Q: What does r2SCAN+D3(BJ) give for orthorhombic SiGeN2 (Pmn21)?
A: The mean electron effective mass is 0.43 m_e.

Q: What does HSE06 give for In3GaS4Te2 (P1)?
A: The mean electron effective mass is 0.24 m_e.

Q: What does BEEF-vdW give for rhombohedral CdTiBr6 (R-3)?
A: The mean electron effective mass is 1.16 m_e.

Task: estimate the r2SCAN result for SrLi2SiSSe3 (Cm).
Answer: mean electron effective mass 0.41 m_e

Task: estimate the mBJ result for tetragonal Li2PbGeSe4 (I-42m).
Answer: mean electron effective mass 0.34 m_e

Q: What does LDA give for trigonal InGeO3 (P-31m)?
A: The mean electron effective mass is 0.24 m_e.

Task: estimate the HSE06 result for rhombohedral Al5PAsSb3 (R3m).
Answer: mean electron effective mass 0.16 m_e

Q: What does r2SCAN+D4+SOC give for orthorhombic MgSiPSb (I212121)?
A: The mean electron effective mass is 0.26 m_e.